formula	symmetry	functional	result
Ho₅Rh₃	P6₃/mcm, #193	DFT (r2SCAN)	width of hyperbolic range 0.00 eV; mean interband ε2 from 800 to 2500 nm 42
LaNiPdSbAs	P4/nmm	DFT (r2SCAN)	states at Fermi level with spin-orbit coupling 0.36 per eV per atom
PdC₁₀N₂H₈I₂Cl₂	P1̄, #2	r²SCAN+rVV10	electrons per atom (filled shells, C 2p) 2.8; band centre from the valence band top (filled shells, C 2p) -5.60 eV; electrons per atom (filled shells, I 5p) 4.9; band centre from the valence band top (filled shells, I 5p) -1.94 eV; electrons per atom (filled shells, Cl 3p) 5.5; band centre from the valence band top (filled shells, Cl 3p) -2.11 eV
Rb2H2Te	C2/c	r²SCAN+rVV10	formation energy -0.7 eV per atom
Cs₂PbI₃Cl	Immm, #71	r²SCAN+rVV10	electron mass (along b) 0.076 m_e; electron mass (along a) 1.1 m_e
Rb₂KTlCl₄	P2/m, #10	r²SCAN+rVV10	mean Bader basin volume (Rb) 28.4 Å³; mean Bader basin volume (K) 21.8 Å³; mean Bader basin volume (Tl) 33.0 Å³; mean Bader basin volume (Cl) 37.9 Å³
Zn2SnGeN4	Pmn21	r²SCAN + spin-orbit coupling	r2SCAN gap with the coupling 1.03 eV
ordered Ba₀.₆₂₅Sr₀.₁₂₅Ca₀.₂₅	Pmc2₁, #26	DFT (r2SCAN)	site moments (Sr) -0.06 μB
Mg₄WRh₅	P4/mmm, #123	DFT (r2SCAN)	electrons per atom (filled shells, W 5d) 4.8; band centre from the Fermi level (filled shells, W 5d) -3.27 eV; electrons per atom (filled shells, Rh 4d) 8.7; band centre from the Fermi level (filled shells, Rh 4d) -2.30 eV
La₂Ni₆B	R3̄m, #166	DFT (r2SCAN)	formation energy -0.2 eV per atom
Ca4Au3In	Pmmm	DFT (r2SCAN)	unscreened plasma energy of free electrons 4.86 eV; least unscreened plasma energy over polarisations 4.26 eV; lowest plasmon 2.32 eV; width of clear window above plasmon 0.00 eV; plasmonic quality −ε1/ε2 at 633 nm 1.9; sunlight absorbed by an opaque piece 28 %
Ta₂Pd₉Ga	P4/mmm, #123	DFT (r2SCAN)	shear modulus 79.1 GPa; Young's modulus 210 GPa; Poisson ratio 0.33; density 12.8 g/cm³; hydrostatic bulk modulus 203 GPa; universal anisotropy index 0.34